First-principles data

Y<sub>4</sub>SnAsS<sub>2</sub> [P2/m, No. 10]
functional: r2SCAN
density of states within about 0.2 eV of the Fermi energy: 0.277 states/eV per atom
shear modulus (VRH average): 48.61 GPa
modulus of elasticity (Hill average): 120.0 GPa
ν (Hill average): 0.235
longitudinal acoustic velocity (polycrystalline average): 5.185 km s⁻¹
S-wave velocity of the polycrystalline material: 3.052 km s⁻¹